* AlCuMg2Se4 (I-42m, tetragonal), +3% biaxial (100) strain at constant perpendicular cell length: PET-OMAD-S (machine-learned potential) softest optical mode frequency at q = 0 (negative if unstable) 68.99 cm^-1
* Ca4P2ClBr (P2/m, monoclinic), in the Sr4P2ClBr lattice: r2SCAN softest optical mode frequency at q = 0 (negative if unstable) -44.69 cm^-1, mean electronic dielectric constant ε_∞ 4.586, mean long-wavelength refractive index 2.142
* HgNaRb2F6 (Fm-3m, cubic), in the Rb2NaZnF6 lattice: PET-MAD-S 1.6 (machine-learned potential) softest optical mode frequency at q = 0 (negative if unstable) 39.12 cm^-1
* AgRb4H5 (R-3m, rhombohedral): r2SCAN softest optical mode frequency at q = 0 (negative if unstable) -441.1 cm^-1, mean electronic dielectric constant ε_∞ 3.897, mean long-wavelength refractive index 1.974
* Ni2GeS4 (I-42m): MACE-MPA-0 (machine-learned potential) softest optical mode frequency at q = 0 (negative if unstable) 78.40 cm^-1
* RbCu4P3 (R-3m): MACE-MPA-0 (machine-learned potential) softest optical mode frequency at q = 0 (negative if unstable) 58.96 cm^-1
* Au2Ti2C (R-3m, rhombohedral): MACE-MPA-0 (machine-learned potential) softest optical mode frequency at q = 0 (negative if unstable) 41.42 cm^-1
* Al2Ni2VTa (P-4m2, tetragonal): PBEsol softest optical mode frequency at q = 0 (negative if unstable) 136.7 cm^-1
* omega-Nb, under uniaxial strain of +3% in the [1-100] direction: r2SCAN softest optical mode frequency at q = 0 (negative if unstable) -160.0 cm^-1
* CaLiAuAl (Cmc21): PET-OMat-S (machine-learned potential) softest optical mode frequency at q = 0 (negative if unstable) 57.99 cm^-1
* stannite-type CuMn2InSe4 (I-42m), -2.25% biaxial strain in the (001) plane, other dimensions held: SevenNet-0 (machine-learned potential) softest optical mode frequency at q = 0 (negative if unstable) 45.28 cm^-1
* Zr4CN3 (Pm-3m, cubic): HSE06 softest optical mode frequency at q = 0 (negative if unstable) 214.4 cm^-1
* SnNiAg (P4/nmm, tetragonal): PBEsol softest optical mode frequency at q = 0 (negative if unstable) 74.92 cm^-1
* Sr2Cr3As2O2 (I-4m2), at 8 GPa: MACE-MPA-0 (machine-learned potential) softest optical mode frequency at q = 0 (negative if unstable) -86.62 cm^-1
* PbSe2 (Pa-3), -1.2% biaxial strain in the (111) plane: GFN1-xTB (tight binding) softest optical mode frequency at q = 0 (negative if unstable) 34.75 cm^-1
* AlIn2P2As (I-4m2, tetragonal), biaxial ε_∥ = +0.8%, (001) plane: GFN1-xTB (tight binding) softest optical mode frequency at q = 0 (negative if unstable) 33.14 cm^-1
* ZrKCsF6 (P312, trigonal), biaxial ε_∥ = -3%, (10-10) plane: PBEsol softest optical mode frequency at q = 0 (negative if unstable) 18.73 cm^-1, mean electronic dielectric constant ε_∞ 1.980, mean long-wavelength refractive index 1.407
* Sn4NiPd (P4/mmm, tetragonal): HSEsol softest optical mode frequency at q = 0 (negative if unstable) 76.82 cm^-1
* BaSrCo3O5 (Amm2): PBEsol softest optical mode frequency at q = 0 (negative if unstable) 59.14 cm^-1
* Cd3Hg2S3Se2 (R3m): Stillinger-Weber (force field) softest optical mode frequency at q = 0 (negative if unstable) 34.91 cm^-1
* AlAuS2 (R-3m, rhombohedral): PBEsol softest optical mode frequency at q = 0 (negative if unstable) 86.97 cm^-1, mean electronic dielectric constant ε_∞ 8.085, mean long-wavelength refractive index 2.843, birefringence (n_e − n_o) 0.363
* BaAu2SnTe4 (I222): PET-OMat-S (machine-learned potential) softest optical mode frequency at q = 0 (negative if unstable) 21.04 cm^-1
* BaSrB2Se5 (P1), on the lattice of BaSrB2S5: r2SCAN softest optical mode frequency at q = 0 (negative if unstable) 43.81 cm^-1, mean electronic dielectric constant ε_∞ 5.023, mean long-wavelength refractive index 2.241
* VFe4AlSi2 (R-3m), -2.25% biaxial strain in the (10-10) plane: PBEsol softest optical mode frequency at q = 0 (negative if unstable) 197.8 cm^-1
* ε-SnCu3 (Pmmn, orthorhombic): HISS softest optical mode frequency at q = 0 (negative if unstable) 93.78 cm^-1
* NaMoTl2F6 (Fm-3m), -1% biaxial strain in the (111) plane: r2SCAN softest optical mode frequency at q = 0 (negative if unstable) 20.04 cm^-1
* Ni3In (Pm-3m), -2.4% uniaxial strain along [001]: r2SCAN softest optical mode frequency at q = 0 (negative if unstable) 135.2 cm^-1
* Sn2CdBaSe4 (C2/m, monoclinic): PBEsol softest optical mode frequency at q = 0 (negative if unstable) 50.25 cm^-1
* ordered Cs1.5Rb0.5Te (P-4m2, tetragonal), biaxial ε_∥ = -1.5%, (001) plane: PET-OMat-S (machine-learned potential) softest optical mode frequency at q = 0 (negative if unstable) 35.05 cm^-1
* AuTa (P4/nmm, tetragonal), under uniaxial strain of +1.2% in the [100] direction: HSE06 softest optical mode frequency at q = 0 (negative if unstable) 46.44 cm^-1
* ordered SrS0.2Se0.8 (I4/mmm, tetragonal), P = 1 GPa: PBEsol softest optical mode frequency at q = 0 (negative if unstable) 42.33 cm^-1
* Al2RuCa (P4/mmm, tetragonal): HSE06 softest optical mode frequency at q = 0 (negative if unstable) 149.7 cm^-1